LAK run on K2YSbSe4 in P2/m, P substituting for Se (next to 1 Sb and 2 Y), 1 in 16 (remark: doubtful: it includes the strain energy of another functional's geometry) finished: substitution energy = 2.19 eV
MACE-MPA-0 (machine-learned potential) run on Cr3Si-type Nb3Si, vanadium at the Nb position, 1 in 24 finished: substitution energy = 0.04 eV
r2SCAN+rVV10 run on Pd3Cu7 in P-1, Zn substituting for Pd (next to 12 Cu), 1 in 9 (remark: doubtful: it includes the strain energy of another functional's geometry) finished: substitution energy = -0.02 eV
PET-OMat-S+D3(BJ) (machine-learned potential) run on EuH2C2O6 in Amm2, B at the C position (B_C) (site 1 of 3), 1 in 8 finished: substitution energy = -1.72 eV
LDA run on Cu2CdSiSe4 in Pmn21, Te substituting for Cu, 1 in 8 (remark: doubtful: it includes the strain energy of another functional's geometry) finished: substitution energy = 2.28 eV
GGA-PBEsol run on copper(II) tantalate in Imm2, Ti at the Ta position (Ti_Ta), 1 in 8 finished: substitution energy = 1.35 eV
PET-OMat-S (machine-learned potential) run on Cu2NiPt in I4/mmm, Pd at the Ni position (Pd_Ni), 1 in 8 finished: substitution energy = -0.12 eV
BLYP run on Al5Co2 in P63/mmc, Ru at the Al position (Ru_Al) (next to 6 Al and 6 Co), 1 in 20 (remark: doubtful: it includes the strain energy of another functional's geometry) finished: substitution energy = 0.78 eV
GGA-PBEsol run on Al2CuRh3 in P4/mmm, Ga at the Al position (Ga_Al), 1 in 8 finished: substitution energy = 0.70 eV
optB88-vdW run on Hf3TiS2Se6 in P3m1, Bi substituting for Se (site 4 of 6), 1 in 18 (remark: doubtful: it includes the strain energy of another functional's geometry) finished: substitution energy = 2.94 eV
SCAN+rVV10 run on Al2AsInP2 in P63mc, Ge at the As position (Ge_As), 1 in 8 (remark: doubtful: it includes the strain energy of another functional's geometry) finished: substitution energy = 1.17 eV
rev-vdW-DF2 run on Ga7Te10 in R32, Li at the Ga position (Li_Ga) (site 2 of 3), 1 in 14 (remark: doubtful: it includes the strain energy of another functional's geometry) finished: substitution energy = -0.72 eV